a shorted thin-film capacitor of wurtzite-structured Ga₀.₆₇Sc₀.₃₃N(0001) with N-terminated ZrN(111) as top and bottom electrodes (interface with P oriented into the electrode, 8 cation planes in the film, ordered zigzag chains of minority cations, film's in-plane lattice imposed on NaCl-type ZrN, abrupt monodomain model) was studied in r2SCAN+rVV10 (remark: not checked against measurements; an electrode reconstructed), where its areal density of contacts from the film's Ga to the electrode's N equals 7.0 per nm², its shortest length of contacts from the film's Ga to the electrode's N equals 1.98 Å, its mean length of contacts from the film's Ga to the electrode's N equals 1.98 Å, its areal density of contacts from the film's Sc to the electrode's N equals 3.5 per nm², its shortest length of contacts from the film's Sc to the electrode's N equals 2.11 Å and its mean length of contacts from the film's Sc to the electrode's N equals 2.11 Å.